First-principles data

Compound; Case; Method; Remark; Smallest Ti–C separation [Å]
gaseous Ti(CF3)4⁺; doublet, in loosely held pieces, cation of: tetrakis(trifluoromethyl)titanium; ωB97X-D3(BJ); DFT may falsely share the charge between the ion's pieces; 2.207